Compound & Symmetry & System & Functional & Result \\
\hline
NaCaCuO2 & I4mm & gap: HSE06, wavelength: 589, thickness: 500 & r2SCAN with independent particles and HSE06's gap & spread of the onset of absorption between polarisations 0.19 eV; absorption coefficient at 589 nm 0.00 per μm; limiting solar efficiency of a film 500 nm thick 0.2 %; electronic permittivity by independent particles 3.93; Abbe number 14.8 \\
KLi$_2$ThP$_2$ & P$\bar{3}$m1 & - & r2SCAN & net magnetic moment 0.00 μB per atom \\